{"formula": "Pd5Ni2Ca9Li2N4", "sg": "Pmm2, #25", "case": "compare: mixture", "xc": "RPBE against the same mixture relaxed again", "energy in RPBE above the mixture of its competing phases [meV per atom]": 44}
{"formula": "TaSnO4", "sg": "I-42m, #121", "xc": "r2SCAN+rVV10", "density [g/cm³]": 7.20, "energy above competing phases [meV/atom]": 171, "cohesive energy [eV/atom]": 6.28}
{"formula": "AlMnFe2", "sg": "Amm2, #38", "xc": "r2SCAN", "shear modulus [GPa]": 71, "Young's modulus [GPa]": 184}
{"formula": "BaTaO3", "sg": "Pm-3m", "case": "(100) surface", "xc": "PBEsol", "surface energy [J/m²]": 1.29}